{"formula": "In4Se3S", "sg": "No. 156", "case": "Bi_Se (site 2 of 3), Bi doping level: 8.33%", "xc": "optB86b-vdW", "remark": "doubtful: the moment doesn't fit the electron count, so bands are partly filled on this k-mesh", "calculated gap between filled and empty levels [eV]": 0.000}
{"formula": "ZrGeTe", "sg": "P4/nmm", "case": "Hf substituting for Zr, 6.25% Hf", "xc": "PBEsol", "calculated gap between filled and empty levels [eV]": 0.000}